DFT-HSE06 gives ZrGeO4 (zirconium germanate) (space group I41/amd) a calculated smallest valence-to-conduction band separation at the same k-point of 6.31 eV and a calculated band gap including spin-orbit coupling of 6.31 eV.

r2SCAN+rVV10 shifted to the HSE06 gap gives Nb3TeI4Cl3 (space group P3m1) a refractive index at 589 nm (E ⊥ c) of 3.04 and a refractive index for 589 nm light polarised parallel to the c-axis of 2.90.

r2SCAN shifted to the HSE06 gap predicts that Na2CaP4O12 (space group P4/nbm) has a direct absorption edge (α = 1 μm⁻¹) of 8.00 eV, a calculated optical absorption onset relative to Eg of 0.49 eV, a direct absorption edge (α = 10 μm⁻¹) of 9.16 eV, a 589 nm absorption coefficient due to k-conserving transitions of 0.00 per μm and a theoretical maximum power conversion efficiency of a 0.5 μm thick solar cell from direct absorption of 0.0 %.

DFT-r2SCAN predicts that LaMgNiSn2 (space group P4/nmm) has a mean Bader charge on lanthanum atoms of 1.48 e, a mean Bader charge on magnesium atoms of 1.44 e, a mean Bader charge on nickel atoms of -0.63 e and a mean Bader charge on tin atoms of -1.15 e.

r2SCAN + SOC gives MgCo6Ga6 (space group Immm) a MAE/V of 0.93 MJ/m³, a magnetocrystalline anisotropy (MCA) of 0.17 meV per magnetic atom, a magnetocrystalline anisotropy field μ₀H_A of 3.9 T, a hardness parameter κ of 1.78, a theoretical maximum energy product of 73 kJ/m³ and a total spin magnetisation (μ₀M_spin) of 0.61 T.

DFT-r2SCAN gives Ti2NbSi (space group P4/mmm) an E_f of -0.47 eV per atom.

DFT-r2SCAN predicts that Rb4P2O7 (space group P63/mmc) has a minimum phosphorus–oxygen bond distance d_min of 1.52 Å and a minimum rubidium–oxygen bond distance d_min of 2.74 Å.

r2SCAN+rVV10 predicts that InIrBr6 (space group C2) has a bromine 4p band centre (filled states only, valence band top at zero) of -2.74 eV.

DFT-r2SCAN predicts that polar Dion–Jacobson phase CsNdNb2O7 has an abs(CQ) for Nb of 31.6 MHz and a highest pure quadrupole resonance frequency of niobium of 5.19 MHz.

r2SCAN shifted to the HSE06 gap gives HgZn(SCN)4 (space group I-4) a refractive index at 589 nm (E ⊥ c) of 2.09 and a refractive index for 589 nm light polarised parallel to the c-axis of 1.88.

DFT-r2SCAN gives GdScGe2O7 (space group C2) a single-crystal elastic constant C46 of 30.4 GPa.

r2SCAN+U predicts that Na3Li3Ti2F12 (space group P-1) has a Ti 3d electron count per atom (filled states) of 1.9, a titanium 3d band centre (filled states only, valence band top at zero) of -3.70 eV, a F 2p electron count per atom (filled states) of 5.7 and a fluorine 2p band centre (filled states only, valence band top at zero) of -5.71 eV.

DFT-r2SCAN predicts that Pd5ZnS (space group P4/mmm) has an ε1 at 633 nm of -9.3 and an imaginary part of the relative permittivity at 633 nm of 22.

DFT-r2SCAN gives YPt2In7 (space group I4/mmm) an Y 4d electron count per atom (filled states) of 2.3, a centroid of the occupied Y 4d PDOS (EF = 0) of -1.89 eV, a Pt 5d electron count per atom (filled states) of 9.1, a centroid of the occupied Pt 5d PDOS (EF = 0) of -3.43 eV, an In 5s electron count per atom (filled states) of 1.1 and a centroid of the occupied In 5s PDOS (EF = 0) of -5.54 eV.

DFT-r2SCAN gives Sc2Ag8Zn (space group C2/m) a mean Bader charge on scandium atoms of 1.59 e, a mean Bader charge on silver atoms of -0.42 e and a mean Bader charge on zinc atoms of 0.14 e.

DFT-r2SCAN predicts that LaCdSnH (space group P4/nmm) has a calculated band gap including spin-orbit coupling of 0.00 eV.

DFT-r2SCAN predicts that type-I clathrate tin has a convex hull distance ΔE_hull of 44 meV per atom, a cohesive energy Ec of 3.22 eV per atom, a density of 4.95 g/cm³ and a ΔHf (incl. SOC) of 0.045 eV per atom. Experimentally, Sn (I41/amd) has a cohesive energy of 301.3 kJ/mol (0 K). Experimentally, Sn (gray, Fd-3m) has a formation enthalpy of -0.5 kcal/mol (298 K). Experimentally, Sn (white tin, I41/amd) has a density of 7.29 g/cm³ (288 K).

r2SCAN+rVV10 predicts that C30H32N2O8 (space group P-1) has a valence-band separation Ev1 − Ev2 of 0.41 eV.

DFT-r2SCAN gives Mn5Si3-type pentamolybdenum trisilicide an imaginary part of the interband dielectric function at 3 eV of 23 and an imaginary part of the interband dielectric function at 5 eV of 12.

r2SCAN+U gives MnCrO4 (manganese chromate) (space group P2/c) a ħω_p of 0.62 eV, a square root of the mean-square Fermi velocity of 1.26 ×10⁵ m/s, a ρ0 × λ of 176 ×10⁻¹⁶ Ω m², a minimum plasma frequency of 0.33 eV, a maximum plasma frequency of 0.95 eV and a ρ × λ (best axis) of 79.9 ×10⁻¹⁶ Ω m².

r2SCAN+rVV10 shifted to the HSE06 gap gives CsKPuCl6 (space group P-31c) a refractive index extrapolated to infinite wavelength of 1.62, an ε∞ of 2.62, a refractive index at a wavelength of 589 nm of 1.65, a Δn (long-wavelength limit) of 0.036, a birefringence Δn at 589 nm of 0.043 and a Vd of 28.

r2SCAN+rVV10 shifted to the HSE06 gap gives LaBiOS2 (space group P4/nmm) a calculated optical absorption onset relative to Eg of 0.00 eV, a direct absorption edge (α = 10 μm⁻¹) of 1.76 eV, a 589 nm absorption coefficient due to k-conserving transitions of 33 per μm and a theoretical maximum power conversion efficiency of a 0.5 μm thick solar cell from direct absorption of 32.8 %.

DFT-r2SCAN predicts that Ba2UO2(PO4)2 (space group P-1) has a convex hull distance ΔE_hull of 0.0 meV per atom, a cohesive energy Ec of 6.09 eV per atom, a density of 5.12 g/cm³ and a ΔHf (incl. SOC) of -3.117 eV per atom.

r2SCAN+U predicts that MnHf(AsO4)2 (space group I-4m2) has a minimum arsenic–oxygen bond distance d_min of 1.68 Å, a minimum hafnium–oxygen bond distance d_min of 2.13 Å and a minimum manganese–oxygen bond distance d_min of 2.18 Å.